LaNiIn (C2/m), (100) surface by RPBE → adsorption energy of atomic nitrogen at the GGA-RPBE level -0.97 eV
Rh3SnB(100) slab (No. 221) by RPBE → adsorption energy of atomic nitrogen at the GGA-RPBE level -0.09 eV, adsorption energy of atomic oxygen at the GGA-RPBE level -0.52 eV, ΔE_N* − ΔE_O* (RPBE) 0.43 eV